In experiments on MoN (δ, hexagonal), the bulk modulus is 345 GPa. When WC-type molybdenum mononitride in P$\bar{6}$m2 is calculated with PET-OMAD-S (machine-learned potential), the bulk modulus is 327 GPa.
We ran DFT (PBE) on GeSi2 in P-3m1 (+3.6% biaxial strain in the (0001) plane) and found that its strain-induced change in total energy is 30.81 meV per atom and its avg. in-plane stress (+ = tension) is 5.984 GPa.